Computed values

Q: What does PBEsol give for Cu2ZnI4 in P-42m (remark: without LO-TO splitting)?
A: The highest zone-center phonon is 176 cm⁻¹.